r2SCAN+rVV10 gives one triplet O2 molecule in methylated silica glass (SiCOH) with equal numbers of methyl groups and Si atoms (simulation cell Si22C22O33H66) (in the limiting constriction of one cell, whose centre lies 1.5 Å from the nearest atom of the undistorted network, shortest contact 2.47 Å for O···H) (remark: the glass is a bond-switching model; the search can miss sites where the gas takes an electron or reacts; the gas only turns or shifts at the saddle; the top is approximate, as no saddle converged) a length of the hop over the barrier of 0.1 Å, a largest net move of an atom of the glass in the hop over the barrier of 0.3 Å, a barrier of that single hop from its shallower side (at coarser settings) of 0.02 eV and a barrier of that single hop from its deeper side (at coarser settings) of 0.03 eV.